r²SCAN gives Zr3Pd4Bi2Sb2 (space group I-42m) a mean Zr Bader volume of 15.5 Å³, a mean Pd Bader volume of 23.0 Å³, a mean Bi Bader volume of 29.7 Å³ and a mean Sb Bader volume of 30.6 Å³. r2SCAN+rVV10 gives Ba4BiSbN (space group I4mm) a g(E_F) of 0.45 per eV per atom. r²SCAN predicts that TiNbAlC (space group P63mc) has a L* (CIELAB colour) of 72, an a* value of 5, a yellowness (b*) of -4 and a C* value in CIELAB color space of 6. r2SCAN+rVV10 gives rubidium actinium neptunium telluride (Rb3AcNp2Te6) (space group C2/m) a hole eff. mass (13° from a) of 0.43 m_e, an effective hole mass along a direction tilted 13° from the normal to the a–b plane of 2.0 m_e and a b-axis hole mass m_h,b of 2.2 m_e. r²SCAN predicts that the Pt-Cu-Zn compound Pt5CuZn6 (space group P2/m) has a density of states at the Fermi energy including spin-orbit interaction of 0.21 per eV per atom and a cohesive energy E_c including the spin-orbit interaction of 3.73 eV per atom. r²SCAN gives the Sc-Ag-Au compound Sc2AgAu3 (space group P4mm) a n(Sc 3d) per atom summed over filled states of 1.9, a mean energy of the filled scandium 3d states measured from the Fermi level of -2.51 eV, a n(Ag 4d) per atom summed over filled states of 9.8, a mean energy of the filled silver 4d states measured from the Fermi level of -5.21 eV, a n(Au 5d) per atom summed over filled states of 9.6 and a mean energy of the filled gold 5d states measured from the Fermi level of -4.95 eV. r²SCAN gives the 99Ru nuclear gamma resonance (NGR) spectrum of zirconium ruthenium boride (Zr3RuB7) (space group Cmcm) a δ(Ru) relative to metallic Ru of -0.21 mm/s, a Ru quadrupole coupling constant of -0.14 mm/s, an electric field gradient V_zz at Ru of -1.83 ×10²¹ V/m² and an EFG asymmetry parameter η at the Ru site of 0.28. r²SCAN predicts that the La-Mg-In compound La6Mg5In (space group Cmmm) has a volume-normalized absorption cross section of a small nanosphere in water (400–700 nm) of 18 μm²/μm³ and a volume-normalized absorption cross section of a small nanosphere in water (700–1350 nm) of 4.5 μm²/μm³.